{"compound": "NbAuGa", "space_group": "P-6m2", "method": "GGA-PBEsol", "Debye temperature (elastic) [K]": 320.6}
{"compound": "orthorhombic CsNaMgPb", "space_group": "Ama2, orthorhombic", "method": "PET-MAD-S 1.6 (machine-learned potential)", "formation enthalpy [eV/atom]": -0.13}